r²SCAN+rVV10 run on non-crystalline La2Hf2O7, reaction La-O + H2O → La-OH + H-O of one molecule with one La-O bond, at one 2.5 Å bond picked for a low product, with the attacked La bonded to 7 O, and the leaving O to 2 Hf and 1 La at angles of 105° and 108° to the bond, in the product (remark: a learned potential made the glass; other bonds change too; the attacked bond doesn't fully break) finished: Bader atomic charge Q of the attacked lanthanum centre = 2.17 e, leaving O Bader charge = -1.40 e, net atomic charge of the molecule's O from Bader analysis = -1.37 e, Bader charge of the transferred hydrogen = 0.65 e